Computed values

substitutional Al at the Σ5(310)[001] symmetric tilt grain boundary in fcc Cu, 1 Al atom per 0.20 nm² of GB, loaded normal to the GB at 0 K, lateral dimensions fixed, 40-site bicrystal, minimum width 3.6 Å, GB spacing 12 Å, strain relative to the clean bicrystal length, tension positive | RPBE | normal stress at 0% elongation -0.5 GPa | normal stress at 3% elongation 3.5 GPa | normal stress at 6% elongation 7.0 GPa | normal stress at 9% elongation 9.9 GPa | normal stress at 12% elongation 12.1 GPa | normal stress at 15% elongation 12.8 GPa